With r²SCAN, we obtain for a Ga atom (bonded to 4 O; 2.54 Å from the defect) at interstitial H (charge +1; as a hydroxyl; nearest metals Ga at 2.4 Å, Ga at 2.5 Å, Ga at 2.5 Å, Zn at 3.0 Å and Ga at 3.1 Å) in amorphous Ga-Zn-O with Ga:Zn = 5:1 (remark: not checked against measurements; a learned potential made the glass; without the cell's charged background, about 0.2 eV higher per unit of positive charge; with the core hole its sign may differ) a ΔEB(Ga 1s, initial state) with respect to the pristine-film Ga average of 0.45 eV and a defect-induced initial-state shift in the Ga 1s binding energy of the same atom of 0.26 eV. Calculations on an O atom (bonded to 3 In and 1 Ga; 2.83 Å from the defect) at an O vacancy holding one H (charge +1; as H on metal; the missing O was bonded to 2 In and 1 Ga; nearest metals Ga at 1.9 Å, In at 2.1 Å, In at 2.4 Å, Ga at 3.0 Å and In at 3.1 Å) in amorphous In-Ga oxide (In:Ga = 2:1) with r²SCAN (remark: such values missed their lab check; a learned potential made the glass) yield a ¹⁷O C_Q of 3.72 MHz and an asymmetry parameter of the nuclear quadrupole interaction of 0.74.